First-principles data

crystal, system, method, remark, result
non-crystalline MgAl2O4, "one triplet O2 molecule, at one cell's bottleneck, in a ring of 4 Al, 1 Mg and 5 O atoms, centred 1.93 Å from the nearest atom of the undisturbed glass, closest contact O to Al 2.22 Å, at the transition state", r2SCAN+rVV10, "a learned potential made the glass; bonds of the glass change; the search can miss sites where the gas takes an electron or reacts; for the intact gas, which may also react with the glass; the gas is partly an ion, which semilocal DFT favours; some of the gas's spin passes to the glass; one of the path's saddles is unconfirmed, so the barrier may be too low; a lower path may be missing", harmonic wavenumber of the guest with the glass held still (highest mode) 1230 cm-1; harmonic wavenumber of the guest with the glass held still (2nd highest mode) 360 cm-1; harmonic wavenumber of the guest with the glass held still (3rd highest mode) 300 cm-1; harmonic wavenumber of the guest with the glass held still (4th highest mode) 240 cm-1; harmonic wavenumber of the guest with the glass held still (5th highest mode) 240 cm-1
amorphous GeSe2, "one H2O molecule, at one cell's bottleneck, in a ring of 10 Ge and 10 Se atoms, centred 2.46 Å from the nearest atom of the undisturbed glass, closest contact H to Se 2.33 Å, at the transition state", r2SCAN+rVV10, "a learned potential made the glass; one of the path's saddles is unconfirmed, so the barrier may be too low", harmonic wavenumber of the guest with the glass held still (7th highest mode) 200 cm-1; harmonic wavenumber of the guest with the glass held still (8th highest mode) 110 cm-1
non-crystalline Hf2Si2O5N2, "one triplet O2 molecule, at one cell's bottleneck, centred 1.23 Å from the nearest atom of the undisturbed glass, closest contact O to Hf 2.16 Å, at the transition state", r2SCAN+rVV10, "a learned potential made the glass; bonds of the glass change; the search can miss sites where the gas takes an electron or reacts; for the intact gas, which may also react with the glass; what the saddle joins is unconfirmed; the gas is partly an ion, which semilocal DFT favours; some of the gas's spin passes to the glass; the top is approximate, as no saddle converged", harmonic wavenumber of the guest with the glass held still (highest mode) 1120 cm-1; harmonic wavenumber of the guest with the glass held still (2nd highest mode) 420 cm-1; harmonic wavenumber of the guest with the glass held still (3rd highest mode) 410 cm-1; harmonic wavenumber of the guest with the glass held still (4th highest mode) 360 cm-1; harmonic wavenumber of the guest with the glass held still (5th highest mode) 210 cm-1
non-crystalline As2Se3, "one CH4 molecule, at one cell's lowest site, centred 3.05 Å from the nearest atom of the undisturbed glass, closest contact H to As 2.98 Å, at rest", r2SCAN+rVV10, a learned potential made the glass, harmonic wavenumber of the guest with the glass held still (7th highest mode) 1310 cm-1; harmonic wavenumber of the guest with the glass held still (8th highest mode) 1300 cm-1; harmonic wavenumber of the guest with the glass held still (9th highest mode) 1300 cm-1; harmonic wavenumber of the guest with the glass held still (10th highest mode) 300 cm-1; harmonic wavenumber of the guest with the glass held still (11th highest mode) 220 cm-1; harmonic wavenumber of the guest with the glass held still (12th highest mode) 160 cm-1